YF3 (010), reaction Y* + 3 F* + Ga(NMe2)3(g) → Y vacancy + YF2(NMe2)(g) + GaF(NMe2)2(g) at a top Y atom (originally bonded to 8 F), surface unit cell of 1.66 nm² by HSE06-D3(BJ)//r2SCAN+rVV10 (remark: r2SCAN+rVV10 missed its lab check on which materials etch) → overall energy of reaction per atom etched 6.61 eV
Ir atom inserted into amorphous Ti35Al15N50, initially placed in the largest voids and relaxed, averaged over sites by PBEsol on r2SCAN geometries (remark: the same calculation in r2SCAN missed its lab check; a learned potential made the glass; single hops understate the barrier to diffusion) → migration barrier of the lowest-energy single hop, relative to its starting site 1.65 eV, transition-state solution energy for the easiest hop, relative to bulk iridium 2.44 eV